crystal	space group	system	theory	remark	highest phonon wavenumber at q = 0 (without LO–TO splitting) [1/cm]
SrAuAs	P-6m2	-	DFT-PBEsol	without LO-TO splitting	167
trigonal Sn2Ge4SeTe5	P3m1, #156	-	DFT-r2SCAN	without LO-TO splitting	179
PdV2O6	P-1	on the lattice of CuV2O6	MACE-MPA-0 (machine-learned potential)	without LO-TO splitting	870
rhombohedral ScAl2Ga2N5	R3m, #160	-	DFT-r2SCAN	without LO-TO splitting	802
orthorhombic ReIr5	Cmmm, #65	+3% biaxial strain in (001), no Poisson relaxation	DFT-HSE06	without LO-TO splitting	194
trigonal Cd2Al2Se3Te2	P-3m1, #164	-	PET-OMAD-S+D3(BJ) (machine-learned potential)	without LO-TO splitting	458
rhombohedral Ta2RuAl3	R-3m, #166	-	HISS	without LO-TO splitting	550
tetragonal AlBP2	P-4m2, #115	under 8 GPa	DFT-r2SCAN	without LO-TO splitting	712